DFT results

Crystal; Space group; System; Functional; Remark; Energy of formation [eV/atom]
Tl2SrBaI6; No. 146; -; GGA-PBEsol; -; -1.4
Y2CF2; No. 164; -; RPA@r²SCAN; doubtful: it includes the strain energy of another functional's geometry; -2.7
FeV3; No. 223; -; SCAN; doubtful: it includes the strain energy of another functional's geometry; -0.1
CH3Cl; No. 14; -; PET-OMat-S+D3(BJ) (machine-learned potential); -; -0.4
Sc2SbS; R-3m; -; HSE; -; -1.5
Be2Hg2MgSe5; No. 119; -; GGA-PBEsol; -; -0.6
Co4FeHf; No. 216; -; LDA; doubtful: it includes the strain energy of another functional's geometry; -0.2
Mg2HgS2Te; Imm2; -; vdW-DF; doubtful: it includes the strain energy of another functional's geometry; -1.0
Zn2Hg2SnS5; No. 20; -; GGA-PBEsol; -; -0.4
Sn4SSeTe2; No. 12; -; r²SCAN; -; -0.3
NiWSb2; P63/mmc; -; optB86b-vdW; doubtful: it includes the strain energy of another functional's geometry; 0.2
Al2CuCo3; No. 156; -; MACE-MPA-0 (machine-learned potential); -; -0.1
IrY4S3; No. 65; -; GGA-PBEsol; -; -1.7
Sn2CaSrO6; No. 123; -; GGA-PBEsol; -; -2.2
VCuZn2; P4/mmm; -; LDA; "not the ground state; doubtful: it includes the strain energy of another functional's geometry"; 0.1
PtGe2SSe2; No. 156; -; HSE; doubtful: it includes the strain energy of another functional's geometry; -0.1
La4GeTeSe2; No. 139; -; SevenNet-0 (machine-learned potential); -; -1.6
CrCaF6; No. 225; -; vdW-DF-C09; -; -3.2
PbBi2CuO6; No. 146; -; GGA-PBEsol; -; -1.0
SnIr6Hf; No. 38; -; PET-MAD-S 1.6 (machine-learned potential); -; -0.4
MoRePSb3; No. 8; -; r²SCAN; -; 0.1
Ni2Pd2Au3In2; P-1; P-1 order with 57% unlike pairs; HSE; doubtful: it includes the strain energy of another functional's geometry; -0.3
CsAs4N3O6; P6/mmm; -; SOGGA; doubtful: it includes the strain energy of another functional's geometry; -1.0
Nb3TaS5Te3; No. 156; -; SCAN+rVV10; -; -0.9